Simulation summary

## surface reaction RuH(PF₃)₃_ads → Ru(PF₃)₃_ads + H_ads on single-crystal Ru(0001)
RPBE//rev-vdW-DF2 results
activation barrier from the adsorbed reactant: 0.19 eV

## elementary step CH₃CH* + * → CH₃* + CH* on Mo(321)
RPBE//rev-vdW-DF2 results
activation barrier from the adsorbed reactant: 0.82 eV